DFT results

Nb5Cr [Cmmm], neutral hydrogen at an interstitial site (H_i), 24-atom cell, Cr-rich; r2SCAN+rVV10 (remark: doubtful: it includes the strain energy of another functional's geometry); defect formation enthalpy ΔHf -0.49 eV
Sc2HfN3 [P-3m1], neutral missing scandium atom (v_Sc), 24-atom cell, from the pure elements; PET-OMAD-S (machine-learned potential); defect formation enthalpy ΔHf 5.15 eV
Cs3MnH5 [I4/mcm], neutral lithium at an interstitial site (Li_i), 36-atom cell, from the pure elements; WC (remark: doubtful: it includes the strain energy of another functional's geometry); defect formation enthalpy ΔHf 0.16 eV
MgZr9In2 [P4/mmm], neutral nitrogen at an interstitial site (N_i), 24-atom cell, from the pure elements; PET-OMat-S (machine-learned potential); defect formation enthalpy ΔHf -3.26 eV
LaCo2BP [I4mm], neutral missing cobalt atom (v_Co), 25-atom cell, from the pure elements; SevenNet-0 (machine-learned potential); defect formation enthalpy ΔHf 1.80 eV
Ga5Al7 [C2/m], neutral missing aluminum atom (v_Al) (next to 6 Al and 6 Ga), 36-atom cell, Al-rich; PBEsol; defect formation enthalpy ΔHf 0.37 eV
ordered W0.5Mo0.5Al [P4mm], neutral tungsten on the molybdenum site (W_Mo), 32-atom cell, from the pure elements; MS0 (remark: doubtful: it includes the strain energy of another functional's geometry); defect formation enthalpy ΔHf 0.27 eV
Zr5C4N [Immm], neutral N-on-C antisite (site 1 of 2), 30-atom cell, from the pure elements; r2SCAN+SOC (remark: doubtful: it includes the strain energy of another functional's geometry); defect formation enthalpy ΔHf -1.95 eV
NbMoCoAl9 [P312], neutral niobium on the aluminum site (Nb_Al) (site 1 of 4), 36-atom cell, from the pure elements; PET-OMat-S (machine-learned potential); defect formation enthalpy ΔHf 0.04 eV
InGa3TeSe3 [P1], neutral missing gallium atom (v_Ga) (site 1 of 6), 32-atom cell, from the pure elements; rVV10 (remark: doubtful); defect formation enthalpy ΔHf 1.80 eV
Cd4Zn3SeTe6 [R3m], neutral Te vacancy (site 4 of 6), 42-atom cell, from the pure elements; PBEsol; defect formation enthalpy ΔHf 2.31 eV
PtNi5GeSi5 [Pm], neutral boron at an interstitial site (B_i), 24-atom cell, from the pure elements; PBEsol; defect formation enthalpy ΔHf 2.35 eV
Zr3NbSi4C8 [Pm], neutral zirconium on the silicon site (Zr_Si) (site 4 of 4), 32-atom cell, from the pure elements; SevenNet-0 (machine-learned potential); defect formation enthalpy ΔHf 0.19 eV
Y5CS5 [P-1], neutral missing yttrium atom (v_Y) (site 3 of 3), 33-atom cell, from the pure elements; r2SCAN+SOC (remark: doubtful: it includes the strain energy of another functional's geometry); defect formation enthalpy ΔHf 4.15 eV
ZrTiSnS6 [P3m1], neutral H interstitial, 36-atom cell, from the pure elements; rVV10; defect formation enthalpy ΔHf 1.56 eV
ZrCo4Pd [F-43m], neutral carbon at an interstitial site (C_i), 24-atom cell, from the pure elements; PBEsol; defect formation enthalpy ΔHf 1.36 eV
KHg2AlS4 [I222], neutral potassium self-interstitial (K_i), 32-atom cell, from the pure elements; r2SCAN+rVV10; defect formation enthalpy ΔHf -0.62 eV
V4W3Mn [P4/mmm], neutral vanadium on the manganese site, 32-atom cell, from the pure elements; r2SCAN; defect formation enthalpy ΔHf 0.01 eV
Ca2ZnGa7 [P-4m2], neutral Zn-on-Ga antisite (site 1 of 5), 30-atom cell, from the pure elements; r2SCAN+SOC (remark: doubtful: it includes the strain energy of another functional's geometry); defect formation enthalpy ΔHf 0.00 eV
TaPd14Cu [P4/mmm], neutral Pd vacancy (site 3 of 5), 32-atom cell, from the pure elements; PBEsol; defect formation enthalpy ΔHf 1.71 eV
Ca2Pt4Ga3Al [P-4m2], neutral missing platinum atom (v_Pt) (site 2 of 3), 30-atom cell, from the pure elements; PBEsol; defect formation enthalpy ΔHf 2.06 eV
Sr6IrRh [Amm2], neutral missing strontium atom (v_Sr) (site 4 of 4), 24-atom cell, from the pure elements; r2SCAN; defect formation enthalpy ΔHf 1.31 eV
PtCuZn3Sn2 [P63/mmc], neutral missing tin atom (v_Sn), 42-atom cell, from the pure elements; LDA (remark: doubtful: it includes the strain energy of another functional's geometry); defect formation enthalpy ΔHf 2.20 eV
ordered CdSe0.5Te0.5 [P3m1], neutral hydrogen at an interstitial site (H_i), 36-atom cell, from the pure elements; PBEsol; defect formation enthalpy ΔHf 1.54 eV
Sc4RhPdGa2 [R-3m], neutral gallium on the scandium site (Ga_Sc) (next to 4 Ga, 1 Pd and 3 Rh), 32-atom cell, from the pure elements; PET-MAD-S 1.6 (machine-learned potential); defect formation enthalpy ΔHf 1.00 eV
ordered In0.4Ga0.6P [C2], neutral phosphorus self-interstitial (P_i), 30-atom cell, from the pure elements; r2SCAN; defect formation enthalpy ΔHf 3.34 eV
Sc4Ru3Pd [P4/mmm], neutral Ru vacancy (site 3 of 3), 32-atom cell, from the pure elements; PBEsol; defect formation enthalpy ΔHf 1.45 eV
Mg3Ga2O6 [R3m], neutral missing gallium atom (v_Ga) (5-fold site), 33-atom cell, from the pure elements; AM05 (remark: doubtful: it includes the strain energy of another functional's geometry); defect formation enthalpy ΔHf 8.98 eV
Ag3VSe4 [P-43m], neutral silver self-interstitial (Ag_i), 32-atom cell, from the pure elements; mBEEF (remark: doubtful: it includes the strain energy of another functional's geometry); defect formation enthalpy ΔHf 0.75 eV
Sn3TeSe3 [P21/m], neutral selenium on the tin site (Se_Sn) (next to 4 Se and 2 Te), 28-atom cell, from the pure elements; PBEsol; defect formation enthalpy ΔHf 1.00 eV
Zr4C2SbAs [P-6m2], neutral zirconium on the arsenic site (Zr_As), 32-atom cell, from the pure elements; r2SCAN; defect formation enthalpy ΔHf 4.55 eV
Nb2GaC [R-3m], neutral Nb-on-Ga antisite, 28-atom cell, from the pure elements; PET-OMat-S (machine-learned potential); defect formation enthalpy ΔHf 0.30 eV